First-principles data

crystal; system; theory; remark; result
the reaction SiCl* → Cl* + Si* on Cu(111); -; harmonic transition-state theory on RPBE//rev-vdW-DF2; -; "log₁₀ of the forward rate constant k_f (s⁻¹) at 200 °C 3.3; log₁₀ of the forward rate constant k_f (s⁻¹) at 300 °C 4.9; log₁₀ of the forward rate constant k_f (s⁻¹) at 400 °C 6.1; common logarithm of the rate constant of the back reaction in s⁻¹ per site, at 300 °C and unit coverages 10.4"
CCCC(a) → CCC(a) + C(a), RhAl(110), Al/Rh termination; -; harmonic transition-state theory on optB88-vdW//rev-vdW-DF2; the same calculation in rev-vdW-DF2 missed its lab check on barriers; "log₁₀ of the forward rate constant k_f (s⁻¹) at 200 °C -10.9; log₁₀ of the forward rate constant k_f (s⁻¹) at 300 °C -6.8; log₁₀ of the forward rate constant k_f (s⁻¹) at 400 °C -3.9; common logarithm of the rate constant of the back reaction in s⁻¹ per site, at 300 °C and unit coverages 4.7"
the reaction CH3CH2OH* + O* → CH3CH2O* + OH* on Mo(110); -; harmonic transition-state theory on rev-vdW-DF2; this method missed its lab check on barriers; "log10 of the forward reaction rate per site in s⁻¹ at unit coverages and 200 °C 12.2; log10 of the forward reaction rate per site in s⁻¹ at unit coverages and 300 °C 12.2; log10 of the forward reaction rate per site in s⁻¹ at unit coverages and 400 °C 12.3; common logarithm of the rate constant of the back reaction in s⁻¹ per site, at 300 °C and unit coverages 8.2"
C5H5* → cyclo[CCHCHCHCH]* + H* on Co/Si-terminated CoSi(100); -; harmonic transition-state theory on RPBE//rev-vdW-DF2; the barrier may be too low, as DFT didn't follow the whole path; "log₁₀ of the forward rate constant k_f (s⁻¹) at 200 °C -1.2; log₁₀ of the forward rate constant k_f (s⁻¹) at 300 °C 1.2; log₁₀ of the forward rate constant k_f (s⁻¹) at 400 °C 3.0; common logarithm of the rate constant of the back reaction in s⁻¹ per site, at 300 °C and unit coverages 5.0"
CH₃C(CH₂)N(ads) → CH₃C(CH)N(ads) + H(ads) on the Co(0001) surface; -; harmonic transition-state theory on rev-vdW-DF2; this method missed its lab check on barriers; "log₁₀ of the forward rate constant k_f (s⁻¹) at 200 °C 9.4; log₁₀ of the forward rate constant k_f (s⁻¹) at 300 °C 10.1; log₁₀ of the forward rate constant k_f (s⁻¹) at 400 °C 10.6; common logarithm of the rate constant of the back reaction in s⁻¹ per site, at 300 °C and unit coverages 9.0"
the reaction ScCl* → Sc* + Cl* on Al/Sc-terminated Al3Sc(111); -; harmonic transition-state theory on r²SCAN+rVV10//rev-vdW-DF2; "the same calculation in rev-vdW-DF2 missed its lab check on barriers; the saddle has no imaginary mode on a rigid slab"; "log₁₀ of the forward rate constant k_f (s⁻¹) at 200 °C 0.9; log₁₀ of the forward rate constant k_f (s⁻¹) at 300 °C 2.9; log₁₀ of the forward rate constant k_f (s⁻¹) at 400 °C 4.3; common logarithm of the rate constant of the back reaction in s⁻¹ per site, at 300 °C and unit coverages 12.3"
WBr₅* + SiCl₃* -> WBr₄* + SiBrCl₃* on Si-terminated tetragonal WSi₂ (112); -; harmonic transition-state theory on optB88-vdW//rev-vdW-DF2; "the same calculation in rev-vdW-DF2 missed its lab check on barriers; further bonds break past the saddle"; "log10 of the forward reaction rate per site in s⁻¹ at unit coverages and 200 °C -3.2; log10 of the forward reaction rate per site in s⁻¹ at unit coverages and 300 °C -0.6; log10 of the forward reaction rate per site in s⁻¹ at unit coverages and 400 °C 1.3"
dissociation of surface-bound cyclo[CH₂CH₂CH₂CH₂CHCH] into cyclo[CH₂CH₂CH₂CHCHCH]* and H* on RuAl(100) terminated by Al; -; harmonic transition-state theory on rev-vdW-DF2; this method missed its lab check on barriers; "log₁₀ of the forward rate constant k_f (s⁻¹) at 200 °C 6.1; log₁₀ of the forward rate constant k_f (s⁻¹) at 300 °C 7.3; log₁₀ of the forward rate constant k_f (s⁻¹) at 400 °C 8.2; common logarithm of the rate constant of the back reaction in s⁻¹ per site, at 300 °C and unit coverages 5.3; log10 of the reaction probability per gas-surface collision at 300 °C -2.9"
Ir(CH₂CHCH₂)(CO)(ads) → Ir(CO)(ads) + CH₂CHCH₂(ads) on IrSi(011) with Si termination, axes b < a < c; -; harmonic transition-state theory on RPBE//rev-vdW-DF2; -; "log₁₀ of the forward rate constant k_f (s⁻¹) at 200 °C 9.2; log₁₀ of the forward rate constant k_f (s⁻¹) at 300 °C 9.8; log₁₀ of the forward rate constant k_f (s⁻¹) at 400 °C 10.3; common logarithm of the rate constant of the back reaction in s⁻¹ per site, at 300 °C and unit coverages 9.8"
the reaction Ta(Cp)* + H* → Ta* + CpH* on Si-terminated TaSi2(10-12); -; harmonic transition-state theory on optB88-vdW//rev-vdW-DF2; "the same calculation in rev-vdW-DF2 missed its lab check on barriers; the saddle is only one stage's, and another may be higher; DFT didn't follow the whole path"; "log10 of the forward reaction rate per site in s⁻¹ at unit coverages and 200 °C -29.1; log10 of the forward reaction rate per site in s⁻¹ at unit coverages and 300 °C -21.9; log10 of the forward reaction rate per site in s⁻¹ at unit coverages and 400 °C -16.8; common logarithm of the rate constant of the back reaction in s⁻¹ per site, at 300 °C and unit coverages 0.8"
HCHO(ads) → HCO(ads) + H(ads) on the Ru(101̄1) surface; -; harmonic transition-state theory on r²SCAN+rVV10//rev-vdW-DF2; the same calculation in rev-vdW-DF2 missed its lab check on barriers; "log₁₀ of the forward rate constant k_f (s⁻¹) at 200 °C 12.7; log₁₀ of the forward rate constant k_f (s⁻¹) at 300 °C 12.8; log₁₀ of the forward rate constant k_f (s⁻¹) at 400 °C 12.9; common logarithm of the rate constant of the back reaction in s⁻¹ per site, at 300 °C and unit coverages 7.1; log10 of the reaction probability per gas-surface collision at 300 °C 0.0"
reaction Rh(CH3C(O)CHC(CH2)O)(cod)* → Rh(cod)* + CH3C(O)CHC(CH2)O* on Rh(111); cod: 1,5-cyclooctadiene; harmonic transition-state theory on rev-vdW-DF2; this method missed its lab check on barriers; "log₁₀ of the forward rate constant k_f (s⁻¹) at 200 °C 10.9; log₁₀ of the forward rate constant k_f (s⁻¹) at 300 °C 11.5; log₁₀ of the forward rate constant k_f (s⁻¹) at 400 °C 12.0; common logarithm of the rate constant of the back reaction in s⁻¹ per site, at 300 °C and unit coverages 9.8"